Q: What does DFT-PBE give for monoclinic KLiH2O2 (#6) (-3% biaxial strain in (100), no Poisson relaxation)?
A: The ⟨d_NN⟩ is 1.395 Å, the shortest H nearest-neighbour distance is 0.969 Å and the longest center-to-vertex distance in the H coordination polyhedron is 0.973 Å.

Q: What does PET-OMat-S (machine-learned potential) give for orthorhombic InGaNAs (#25) (remark: without LO-TO splitting)?
A: The highest phonon wavenumber at q = 0 (without LO–TO splitting) is 423 cm^-1.